DFT results

Within r2SCAN, neutral oxygen at an interstitial site (O$_{i}$) in AuPd$_2$Fe [P4/mmm] (calculated in a cell of 32 atoms) is found to have a density of states within about 0.4 eV of the Fermi level of 0.581 states/eV per atom, a spin polarisation near the Fermi level of -56.97 %, a net spin moment of the cell of 30.9 μB and a largest spin moment on one atom of 3.305 μB.